Computed values

| formula | space group | case | functional | remark | result |
|---|---|---|---|---|---|
| TiN(001)–amorphous HfO2–TiN(001) junction with O added at an areal density of 5.2 nm⁻² | - | N atom (bonded to 5 Ti at 2.06 to 2.10 Å; 3.0 Å from the defect's centre; 4.3 Å into the electrode from the electrode's outer plane) at an N vacancy (4.3 Å into the electrode from the electrode's outer plane) in a stack | r2SCAN ΔSCF | atoms' shifts narrowly missed their lab check; one small model of the interface; the stack has a lower, rebuilt form; includes a wider rearrangement of the stack | N 1s CLS vs. the same atom with the defect absent -0.67 eV |
| α-cristobalite SiO2 (101) with silanol number α_OH = 4.9 nm⁻² (single silanols) | - | N atom (in a molecule with no bond to the surface; bonded to 2 C and Si; accepting an H bond from O; one of 2 alike) of intact adsorbed SiH2(NEt2)2, areal coverage of 0.61 per square nanometer | HSE06 ΔSCF on r2SCAN+rVV10 geometries | not checked against measurements | core-level N 1s binding-energy shift (relative to N bonded to 2 C and Si in gaseous SiH2(NEt2)2) 0.69 eV |
| bare Cu(111) slab | - | N atom (bonded to H, N and C, and to Cu of the surface) of intact adsorbed MeNHNH2, areal coverage of 1.14 per square nanometer | PBEsol ΔSCF on r2SCAN+rVV10 geometries | not checked against measurements | core-level N 1s binding-energy shift (relative to N bonded to H, N and C in gaseous MeNHNH2, after adding the adsorbate-free surface's work function) 0.06 eV |
| beta-silicon nitride | P63/m | technetium substituting for silicon (TcSi), charge -1, atom: N with 2 Si at 1.68 to 1.69 Å and 1 Tc at 1.88 Å, 1.9 Å from the defect | PBEsol ΔSCF on r2SCAN geometries | such values missed their lab check | N 1s BE shift referenced to the same crystallographic site in the pristine host -0.94 eV; ΔE_B(N 1s) relative to the perfect-crystal N site average -1.23 eV |
| F-terminated amorphous HfO2 (6.7 F nm⁻²) | - | N atom (bonded to 2 C and Si, and to Hf of the surface) of intact adsorbed SiMe3(NMe2), areal coverage of 0.84 per square nanometer | r2SCAN ΔSCF on r2SCAN+rVV10 geometries | not checked against measurements; one small patch, and a learned potential made the glass; the surface is metastable, as it has a lower form | N 1s BE shift referenced to N attached to 2 C and one Si in TMSDMA vapor 1.12 eV; initial-state N 1s binding-energy shift vs. N bound to 2 C and Si in gas-phase (dimethylamino)trimethylsilane (DMATMS) 2.50 eV; N 1s binding energy shift due to final-state screening (reference: nitrogen attached to 2 C and one Si in an isolated SiMe3(NMe2) molecule) -1.38 eV |
| bare Si(100), with buckled dimers (p(2×2)) | - | N atom (in NH2; bonded to 2 H, and to Si of the surface; one of 2 alike) of reacted N2H4 (split into 2 × NH2 (on Si)), coverage 0.85 per nm² | r2SCAN ΔSCF on r2SCAN+rVV10 geometries | not checked against measurements; other products may be lower | N 1s BE shift (reference: N attached to N and 2 H in N2H4 vapor) -2.70 eV; initial-state contribution to the N 1s core-level shift relative to N bonded to 2 H and N in gas-phase N2H4 0.08 eV; relaxation contribution to the N 1s chemical shift, referenced to nitrogen bonded to 2 H and one N in the free N2H4 molecule -2.78 eV |
| wurtzite gallium nitride | P63mc | sulfur–hydrogen defect pair (S_{N}–H_{i}), charge 0, atom: N with 4 Ga at 1.91 to 1.97 Å, 2.4 Å from the defect | r2SCAN ΔSCF | such values missed their lab check | N 1s XPS chemical shift relative to the defect-free host -0.39 eV; initial-state component of the nitrogen 1s XPS chemical shift, referenced to the defect-free host -0.37 eV; screening contribution to the N 1s binding-energy shift with respect to the pristine crystal -0.02 eV |
| O(2×2)/Ru(0001) surface with hcp-site O at 1/4 ML coverage | - | N atom (in H4NSi3; bonded to 3 Si, and to 2 Ru of the surface) of reacted trisilylamine (split into H4NSi3 (on O and Ru) and 5 × H (on Ru)), areal coverage of 0.99 per square nanometer | PBEsol ΔSCF on r2SCAN+rVV10 geometries | not checked against measurements; other products may be lower | nitrogen 1s core-electron binding energy shift (ΔCEBE) from N bonded to 3 Si in gaseous SiH3(NSi2H6), after addition of the work function of the surface without adsorbate -1.12 eV |